DFT results

crystal, case, functional, remark, "integrated absorption intensity A gained per cell, as for one IR line of equal height [km/mol]"
α-cristobalite SiO2(101) with 4.9 single silanols per nm², "gain peak (mostly the bend of OH bonded to Si and Zn) in the infrared difference spectrum (after less before, reacting groups only, field normal to the surface, 20 cm-1 line width) of the step Zn-O-H* + Hf(NMe2)4 → Zn-O-Hf(NMe2)3* + HNMe2 (earlier: ZnMe2 binds at O-H and loses Me as CH4, then H2O replaces the grafted group's Me with OH, releasing CH4), 1.6 nm² cell", r2SCAN+rVV10, not checked against measurements; the product may have lower forms, 28